{"formula": "α-cristobalite SiO2(101) with 2.4 OSiMe3 and 2.4 OH per nm²", "case": "surface C atom (bonded to 3 H, and to C of the adsorbate; 1.0 Å below the adsorbate-free surface's top heavy atom) beside reacted CH2 (turned into C2H5 (with CH3 from the slab, on Si)), coverage 0.61 per nm²", "xc": "r²SCAN+rVV10", "remark": "one of several forms of this termination; other products may be lower", "bond length C-H [Å]": 1.09, "bond length C-C (to the adsorbate) [Å]": 1.53}
{"formula": "adsorbate-free Al(111)", "case": "C atom (in C8H13Pt; bonded to H, 2 C and Pt; one of 4 alike) of the adsorbed product of the step Pt(MeCp)Me3 → Pt(MeCp)Me2* + Me*, adsorbate coverage of 0.91 per nm²", "xc": "r²SCAN+rVV10", "remark": "the product may have lower forms", "bond length C-H [Å]": 1.08, "shortest bond length C-C [Å]": 1.42, "longest bond length C-C [Å]": 1.43, "bond length C-Pt [Å]": 2.33, "height above the adsorbate-free surface's top heavy atom [Å]": 3.4}